Rh₃MnTi₄ [P4/mmm], (110) slab, 4.2 Å slab / DFT (r2SCAN) / WF: 4.24 eV
PdPtFe₃Mn, (110) slab, around 8 Å in thickness, indices relative to the ordered structure's axes, outermost Mn exchanged for Ni / HSE12 / WF: 4.57 eV